[r2SCAN] V2Mo13 in P-1, (-211) surface: work function = 4.54 eV
[HSE06 with spin-orbit coupling where it matters, averaged at 300 K, over all directions] Cu₂HgGeTe₃Se in Cm, No. 8: mean hole mass in HSE06 = 0.35 mₑ
[r2SCAN] ordered Hf₀.₅Zr₀.₅O₂ in P-1, No. 2: magnetic moment = 0.00 μB per atom
[HSE06] germanium(IV) selenide in P4₂/nmc, No. 137: theoretical least direct gap = 1.21 eV; vs experiment: GeSe2 (P21/c): band gap 2.5 eV (crystalline)
[PBEsol] Zn₁₅PtO₁₆ in Cm, No. 8: formation energy = -1.31 eV per atom
[the study of a defect (r2SCAN, against HSE06's band edges, with one trapped carrier's self-interaction removed)] 3C-carborundum, Rh substitutional on Si (Rh(Si)): defect's formation energy in mid-gap, under the growth that favours it = 4.22 eV
[r2SCAN] SmCu3Fe4O12 in Im-3: formation energy = -1.59 eV per atom
[r2SCAN+rVV10] RbCuPdSe₅ in P2₁/m, No. 11: magnetic moment = 0.00 μB per atom